crystal	system	method	remark	harmonic wavenumber [cm-1]
bare Cu(111)	gain peak (mostly the umbrella of CH3 bonded to Si) in the infrared difference spectrum (after less before, reacting groups only, field normal to the surface, 20 cm-1 line width) of the step SiMe3(NMe2) → SiMe3* + NMe2*, 0.9 nm² cell	r2SCAN+rVV10	such values missed their lab check in r2SCAN+rVV10; the product may have lower forms	1251